Q: What does r2SCAN give for CoPt<sub>3</sub>Sb<sub>8</sub> (R-3)?
A: The Bader partial charge averaged over Co sites is -0.20 e, the Bader partial charge averaged over Pt sites is -0.89 e and the Bader partial charge averaged over Sb sites is 0.36 e.